First-principles data

| crystal | symmetry | method | volumetric mass density [g/cm³] | energy relative to competing phases [meV per atom] | crystal binding energy relative to isolated atoms [eV atom⁻¹] | D(E_F) [per eV per atom] |
|---|---|---|---|---|---|---|
| MoNi2P3 | P-6m2 | r²SCAN | 6.50 | 34 | 4.73 | 0.35 |